DFT-r2SCAN run on NaBeSb (0001) (space group P63/mmc) finished: surface energy = 0.5 J m⁻²
DFT-r2SCAN run on Ag18CoN6Se5O18 (100) (space group P3) finished: surface energy = 0.5 J m⁻²
r2SCAN+rVV10 run on Pt3CuAs8 (2-1-13) (space group R-3) finished: surface energy = 1.4 J m⁻²
DFT-r2SCAN run on Zn2Si2SbP3 (001) (space group C2) (remark: may be polar) finished: surface energy = 0.9 J m⁻²
DFT-r2SCAN run on Ni2CrSe4 (10-1) (space group Cm) finished: surface energy = 0.6 J m⁻²
DFT-r2SCAN run on gamma-germanium(IV) nitride (311) (space group Fd-3m) (remark: may be polar) finished: surface energy = 2.2 J m⁻²
DFT-r2SCAN run on V6IrSi (111) (space group Pm-3) finished: surface energy = 2.9 J m⁻²
r2SCAN+rVV10 run on NiGeSb (010) (space group P21/c), NSP calculation finished: surface energy = 1.1 J m⁻²
r2SCAN+rVV10 run on PbTb2Te4 (111) (space group P2/m) finished: surface energy = 0.4 J m⁻²
r2SCAN+U+rVV10 run on CuNi3O4 (010) (space group Cmmm) finished: surface energy = 1.2 J m⁻²
DFT-r2SCAN run on GdHf2N3 (10-11) (space group P-3m1) finished: surface energy = 1.9 J m⁻²
r2SCAN+rVV10 run on YCu2Te3 (space group C2/m), (20-1) surface finished: surface energy = 0.3 J m⁻²
DFT-r2SCAN run on Ta8B11 (001) (space group Imm2) finished: surface energy = 3.9 J m⁻²
DFT-r2SCAN run on La2Ni9Sb (space group Cmmm), (110) surface finished: surface energy = 1.7 J m⁻²
DFT-r2SCAN run on Co5Ru11 (101) (space group P4/mmm) finished: surface energy = 2.3 J m⁻²
r2SCAN+rVV10 run on Ag2Te2S (space group C2/m), (310) surface finished: surface energy = 0.3 J m⁻²